Q: What does r2SCAN+DMFT on the frontier bands at 600 K give for cubic BaVO$_3$ (space group Pm$\bar{3}$m, no. 221)?
A: The instantaneous local moment along one axis by DMFT on the frontier bands is 1.01 μB.

Task: estimate the r2SCAN+DMFT on the frontier bands at 600 K result for orthorhombic Ti$_2$O$_3$ (space group Immm, no. 71) (bands: r2scan, kelvin: 600).
Answer: instantaneous local moment along one axis by DMFT on the frontier bands 0.98 μB

Task: estimate the r2SCAN+DMFT on the frontier bands at 600 K result for MgNbO3 (space group R3c) (bands: r2scan, kelvin: 600).
Answer: instantaneous local moment along one axis by DMFT on the frontier bands 1 μB

Q: What does r2SCAN+DMFT on the frontier bands at 600 K give for 2H-VS$_2$ (bands: r2scan, kelvin: 600)?
A: The instantaneous local moment along one axis by DMFT on the frontier bands is 0.98 μB.